Simulation summary

With r²SCAN, we obtain for Mg₄Pt₂AlGe [#187] an interband ε2 (0.5 eV) of 13, an interband ε2 (0.75 eV) of 23, an interband ε2 (1 eV) of 17, an interband ε2 (1.25 eV) of 15, an interband ε2 (1.5 eV) of 14 and an interband ε2 (2 eV) of 21. Calculations on Ba₃Ta₂S₇ [#139] with r2SCAN+rVV10 yield an interband ε2 (0.5 eV) of 0.85, an interband ε2 (0.75 eV) of 2.5, an interband ε2 (1 eV) of 11, an interband ε2 (1.25 eV) of 8.9, an interband ε2 (1.5 eV) of 1.7 and an interband ε2 (2 eV) of 1.1. Calculations on K3Mn4F12 [Im-3m] with r2SCAN+U yield an interband ε2 (3 eV) of 0.00 and an interband ε2 (5 eV) of 0.00. Calculations on Sr2Rh3PdGe4 [P-4m2] with r²SCAN yield an interband ε2 (0.5 eV) of 104, an interband ε2 (0.75 eV) of 60, an interband ε2 (1 eV) of 38, an interband ε2 (1.25 eV) of 30, an interband ε2 (1.5 eV) of 18 and an interband ε2 (2 eV) of 8.2.